| Compound | Theory | Result |
|---|---|---|
| P63mc CdSe(11-20) on P4/mbm RbAlF4(001) | r²SCAN+rVV10 with HSE06 band edges | valence band step from RbAlF4 to CdSe 1.99 eV; conduction band step from RbAlF4 to CdSe -6.21 eV |
| Ba2CaWO6(112) on top of BaSnO3(110), coincidence cell 3 | r²SCAN+rVV10 with HSE06 band edges | valence band step from BaSnO3 to Ba2CaWO6 -0.109 eV; conduction band step from BaSnO3 to Ba2CaWO6 1.55 eV |
| Ge(100) on top of Pb2ZrTiO6(110) [perovskite (100)] | r²SCAN+rVV10 with HSE06 band edges | valence band step from Pb2ZrTiO6 to Ge 2.95 eV |
| hexagonal CdSe(11-20) on top of GeSe(100) | r²SCAN+rVV10 with HSE06 band edges | valence band step from GeSe to CdSe -0.964 eV; conduction band step from GeSe to CdSe -0.839 eV |